Simulation summary

compound & method & remark & electronic dielectric constant & relative permittivity εr (static) \\
\hline
Al2O3–CaO glass (34.2 mol% Al2O3, 65.8 mol% CaO) & r2SCAN+rVV10 & a learned potential made the glass & 2.90 & 10.0 \\
amorphous Ta72Si21Ti7 oxide & r2SCAN+rVV10 & a learned potential made the glass & 3.76 & 13.7 \\
amorphous Nb50Zr50 oxide & r2SCAN+rVV10 & a learned potential made the glass & 4.70 & 22.9 \\
In2O3–MgO glass (65.3 mol% In2O3, 34.7 mol% MgO) & r2SCAN+rVV10 & a learned potential made the glass & 4.32 & 15.9 \\
In2O3–SiO2–SnO2 glass (43.9 mol% In2O3, 40.3 mol% SiO2, 15.8 mol% SnO2) & r2SCAN+rVV10 & a learned potential made the glass & 3.67 & 12.6 \\
SiO2–La2O3–ZrO2 glass (59.4 mol% SiO2, 14.3 mol% La2O3, 26.3 mol% ZrO2) & r2SCAN+rVV10 & a learned potential made the glass & 3.23 & 12.2 \\
Ge32Si33Te35 glass (at.%) & r2SCAN+rVV10 & a learned potential made the glass & 15.6 & 22.4 \\
Al2O3–Lu2O3–HfO2 glass (39.7 mol% Al2O3, 32.8 mol% Lu2O3, 27.6 mol% HfO2) & r2SCAN+rVV10 & a learned potential made the glass & 3.48 & 13.0 \\
amorphous Al58Zr35Hf7 oxide & r2SCAN+rVV10 & a learned potential made the glass & 3.72 & 15.2 \\
Si46Te14S40 glass (at.%) & r2SCAN+rVV10 & a learned potential made the glass & 5.68 & 7.67 \\
Ga29Ge11As21Se39 glass (at.%) & r2SCAN+rVV10 & a learned potential made the glass & 9.33 & 14.1 \\
amorphous Si69Al17Ca14 oxide & r2SCAN+rVV10 & a learned potential made the glass & 2.36 & 6.02 \\
As15Se85 glass (at.%) & r2SCAN+rVV10 & a learned potential made the glass & 7.71 & 10.5 \\
SiO2–La2O3–TiO2 glass (62.9 mol% SiO2, 14.3 mol% La2O3, 22.9 mol% TiO2) & r2SCAN+rVV10 & a learned potential made the glass & 3.15 & 10.6 \\
HfO2–Al2O3–ZrO2–TiO2 glass (66.3 mol% HfO2, 10.5 mol% Al2O3, 17.7 mol% ZrO2, 5.5 mol% TiO2) & r2SCAN+rVV10 & a learned potential made the glass & 4.19 & 18.7 \\
amorphous Ta59Nb22Zr10Ga9 oxide & r2SCAN+rVV10 & a learned potential made the glass & 4.29 & 21.0 \\